RPBE gives the (0001) surface of Cr3Nb9S16 (P-3m1) an adsorption energy of C by RPBE of 3.35 eV.

r2SCAN predicts that the (11-23) surface of AlB2-type MnB2 (P6/mmm) has a surface energy of 2.09 J/m2.

r2SCAN+rVV10 predicts that Lu2 S3 (Pnma) has a volume of 20.1 Å³/atom.

r2SCAN predicts that O10 Ta1 V3 (P4) has a formation energy of -2.63 eV/atom.

r2SCAN+rVV10 gives Al1 Ga2 S4 (P63/mmc) a density of 3.43 g/cm³, an energy above competing phases of 18 meV/atom and a cohesive energy of 4.11 eV/atom.

r2SCAN+U predicts that Fe3(BO3)2 (Pnnm) has an overpotential of oxygen evolution of 1.50 V, a free energy of the step from OH to O of 0.69 eV, a free energy of adsorbed OH of 0.35 eV and a distance from 1.6 eV of the free energy of the step from OH to O of 0.91 eV.

r2SCAN predicts that Sr5Si2IF (I4/mcm) has a density of 3.62 g/cm³, an energy above competing phases of 65 meV/atom and a cohesive energy of 3.57 eV/atom.

r2SCAN predicts that the Al9 Ir3 Y2 (110) surface (Cmcm) has a surface energy of 1.75 J/m2.

r2SCAN gives the B2 Ru1 Sc1 (101) surface (Pnma) a surface energy of 2.22 J/m2.

r2SCAN predicts that Hf8 P4 S1 Si5 (Cmcm) has a formation energy of -1.07 eV/atom.

HSE06 predicts that Al2 La2 O12 Sc2 Si1 Sr1 (I41/acd) has a net magnetic moment of 0.00 μB/atom.

r2SCAN+rVV10 gives the (010) surface of BSBr (Pca21) (another cut) a surface energy of 0.31 J/m2.